Simulation summary

According to r²SCAN with HSE06 band edges, the H$_\text{i}$ defect in zincblende ZnS (F$\bar{4}$3m) (in the growth that favours it most) has a defect formation energy at the valence band maximum (q = +1) of 0.42 eV, a defect formation energy at the valence band maximum (q = 0) of 3.03 eV and a defect formation energy at the valence band maximum (q = -1) of 4.77 eV.
At the DFT-HSE06 level, a (101)-oriented MgGa$_2$SnAs$_4$ surface (I$\bar{4}$2m) (top layer Sn, then As, from the bulk band edges) shows a CBM depth below vacuum of 4.11 eV.
At the DFT-r2SCAN level, a (001)-oriented PtZn$_2$Al$_6$ surface (Immm) (top layer ZnAl$_2$, then PtAl$_2$) shows a work function of 4.51 eV.
According to DFT-r2SCAN, a randomly mixed alloy of (Y$_x$Gd$_{1-x}$)$_2$O$_3$ (x = 0.25) (Ia$\bar{3}$) has an E$_{mix}$ of 1.5 meV atom⁻¹, a symmetric Margules parameter W of 0.019 eV per shared site, a net spin magnetization of 0.00 Bohr magnetons per atom, a crystallographic density D$_x$ of 7.02 g/cm³ and a relative volume deviation from Vegard's law of 0.0 %.
At the DFT-r2SCAN level, a (010)-oriented Y$_3$Zn$_4$Si$_4$ surface (Immm) (top layer Y$_3$Zn$_4$Si$_4$, then Y$_3$Zn$_4$Si$_4$) shows a work function of 4.16 eV.
According to r²SCAN+rVV10 with HSE06 band edges, the Li$_\text{Zn}$ defect in ordered Mg$_{0.25}$Cd$_{0.5}$Zn$_{0.25}$Te (I$\bar{4}$) (in the growth that favours it most) has a defect formation energy at the valence band maximum (q = +1) of 1.36 eV, a defect formation energy at the valence band maximum (q = 0) of 1.10 eV and a defect formation energy at the valence band maximum (q = -1) of 1.20 eV.
According to r²SCAN+rVV10, the (0001) surface of Mg2Ga2SeS4 (P-3m1) (ending in S over Ga, from the bulk band edges) has a CBM depth below vacuum of 4.19 eV.
According to DFT-r2SCAN, a (010)-oriented Ba$_3$Pt$_2$O$_7$ surface (Cc) (top layer 3 O, then Ba$_3$Pt$_3$O$_2$) has a tensile surface stress τ averaged over in-plane directions of -0.3 N/m.
At the DFT-HSE06 level, the H$_\text{O}$ defect in trigonal LiNbO$_3$ (remark: further charges may be stable) shows an ε(1+/0) − E$_v$ of 4.14 eV and an E$_c$ − ε(1+/0) of 0.98 eV.
According to r²SCAN with HSE06 band edges, the Mg$_\text{Dy}$ defect in Dy$_2$O$_3$ (P$\bar{3}$m1) (in the growth that favours it most) (remark: further charges may be stable) has a defect formation energy at the valence band maximum (q = +1) of 1.58 eV, a defect formation energy at the valence band maximum (q = 0) of 1.83 eV and a defect formation energy at the valence band maximum (q = -1) of 2.81 eV.
According to r²SCAN+U, a (110)-oriented NiGa$_2$O$_4$ surface (Imma) (top layer half a layer of Ga, then NiGaO$_4$) has an outward shift δz of outer Ga atoms with respect to mid-slab of -0.89 angstrom.
At the DFT-HSE06 level, In on Cd's site in MgHgCd2Se4 (I-42m) shows an ε(1+/0) − E$_v$ of 1.59 eV and an E$_c$ − ε(1+/0) of 0.01 eV.
According to r²SCAN with HSE06 band edges, the Cl$_\text{F}$ defect in ZnPdF$_6$ (R$\bar{3}$) has a ZPL (e⁻ capture at q = +1) of 2.62 eV, a lattice relaxation energy for electron capture by the +1 charge state of 0.39 eV, an average phonon energy for electron capture in charge state +1 of 41 meV, a Huang–Rhys factor S (lower bound, electron capture, q = +1) of 9.4, a classical activation energy for non-radiative electron capture by a centre of charge +1 of 3.25 eV and a free-to-bound emission peak (radiative electron capture, initial q = +1) of 2.24 eV.
According to DFT-HSE06, a (001)-oriented RhSbP surface (P2$_1$/c) (top layer Sb, then P, from the bulk band edges) has an ionisation energy of 4.99 eV.
According to DFT-HSE06, Si on N's site in Ba2CaC6O6N6 (R-3) has an ε(3+/2+) − E$_v$ of 0.81 eV, an E$_c$ − ε(3+/2+) of 5.22 eV, an ε(2+/1+) − E$_v$ of 2.11 eV, an E$_c$ − ε(2+/1+) of 3.92 eV, an ε(1+/0) − E$_v$ of 3.26 eV and an E$_c$ − ε(1+/0) of 2.77 eV.
At the r²SCAN+rVV10 with HSE06 band edges level, the N$_\text{S}$ defect in β-GeS$_2$ (P2$_1$/c) (site 4e at 0.07 0.17 0.6) shows an ε(0/1−) − E$_v$ of 1.36 eV and an E$_c$ − ε(0/1−) of 2.11 eV.
At the r²SCAN+rVV10 level, TaP2Se6 (R3) shows an enthalpy of formation of -0.32 eV/atom.
According to DFT-r2SCAN, a dilute Ga solute in B20 CoSi (P213) (remark: it replaces Si) has an enthalpy of solution at saturation of 0.23 eV and a ΔV on adding the solute of 3.0 Å³ per solute atom.
At the DFT-r2SCAN level, a (110)-oriented Eu$_3$Al$_2$P$_4$ surface (C2/c) (top layer Eu, then P) shows an E$_{surf}$ of 0.91 J/m^2.
According to r²SCAN+rVV10 with HSE06 band edges, Br on S's site in CsDyS4 (P4/nbm) has a PL FWHM (300 K, electron capture, initial charge 0) of 0.36 eV.
According to DFT-r2SCAN, a (001)-oriented BeCdGe$_2$As$_4$ surface (I$\bar{4}$) (top layer half a layer of CdGe, then 2 As, from the bulk band edges) has a CBM depth below vacuum of 3.73 eV.
At the r²SCAN with HSE06 band edges level, the P$_\text{Si}$ defect in In$_2$Si$_2$O$_7$ (C2/m) shows an ε(1+/0) − E$_v$ of 4.64 eV and an E$_c$ − ε(1+/0) of 0.07 eV.
At the DFT-HSE06 level, a (10$\bar{1}$)-oriented Gd$_3$CI$_3$ surface (P2$_1$/m) (top layer 2 I, then Gd, from the bulk band edges) shows an ionisation energy of 3.57 eV.
At the DFT-r2SCAN level, a (10$\bar{1}$0)-oriented NiAs-type PtBi surface (P6$_3$/mmc) (top layer Bi, then 2 Pt) shows a work function of 4.16 eV.
At the DFT-r2SCAN level, a (100)-oriented Ag$_2$NiRhO$_4$ surface (P2/m) (top layer O, then AgNi) shows a work function of 5.29 eV.
According to r²SCAN+rVV10, a (0001)-oriented CsTbS$_2$ surface (R$\bar{3}$m) (top layer half a layer of Cs, then S) has an outward shift δz of outer Cs atoms with respect to mid-slab of -0.33 angstrom.
At the DFT-r2SCAN level, the (101) surface of CaZn2In (Pmma) (ending in half a plane of Zn over Ca) shows a tensile surface stress τ averaged over in-plane directions of 0.9 N/m.
At the r²SCAN+rVV10 with HSE06 band edges level, the N$_\text{S}$ defect in Ag$_3$TaS$_4$ (P$\bar{4}$3m) (in the growth that favours it most) (remark: further charges may be stable) shows a defect formation energy at the valence band maximum (q = +1) of 3.50 eV and a defect formation energy at the valence band maximum (q = -1) of 4.23 eV.
According to r²SCAN+rVV10 with HSE06 band edges, the F$_\text{Se}$ defect in Cd$_3$SeS$_2$ (Fdd2) (in the growth that favours it most) (remark: further charges may be stable) has a defect formation energy at the valence band maximum (q = +1) of -0.41 eV and a defect formation energy at the valence band maximum (q = -1) of 3.30 eV.
At the DFT-r2SCAN level, ScZr5N6 (C2/m) shows a V/N of 11.9 Å³ per atom.
According to r²SCAN with HSE06 band edges, the O$_\text{Se}$ defect in 2H-ZnSe (in the growth that favours it most) has a midgap formation energy of 1.02 eV.
According to DFT-r2SCAN, a randomly mixed alloy of Sn$_x$Ge$_{1-x}$O$_2$ (x = 0.119) (P4$_2$/mnm) has an enthalpy of formation of -1.80 eV/atom.